Calculations on 8H-ZnS (+1.6% biaxial strain in (11$\bar{2}$0), no Poisson relaxation) with r2SCAN yield a calculated smallest direct gap of 2.519 eV. As measured, unstrained ZnS (8H, P63mc) has a band gap of 3.83 eV.
With r2SCAN, we obtain for Zn3S2Se in R3m a volume of 20.6 Å³/atom.